Computed values

body-centered cubic tin was studied in AM05 (remark: doubtful: it includes the strain energy of another functional's geometry), where its total energy with respect to the diamond structure equals 17.74 meV per atom.